Calculated properties

compound; space group; functional; mean atomic volume [Å^3/atom]
SrCu2Se6; Pnnm, orthorhombic; r²SCAN+rVV10; 23.2
Rb6Sn2O7; P21, monoclinic; r2SCAN meta-GGA; 22.7